formula, case, functional, e²qQ/h for ¹¹B [MHz], spin-up minus spin-down electron count in the atom's Voronoi cell [electrons]
hexagonal boron nitride, "Si on the B site adjacent to a N-site vacancy (Si_B–V_N), at the measured lattice, charge -1, spin 1/2, about C2 symmetry, nucleus: B with 2 N at 1.43 to 1.48 Å and 1 Si at 1.96 Å, 1.96 Å from the atom with the most spin, mean of 2 alike", r2SCAN on HSE06 geometries, 3.69, 0.158